First-principles data

Calculations on rock-salt niobium monocarbide (Fm-3m, no. 225) with AM05 yield an elastic constant C33 of 727 GPa, an elastic constant C44 of 177 GPa and an elastic constant C66 of 177 GPa. Experimentally, it has a C44 of 150 GPa (rock salt, single crystal).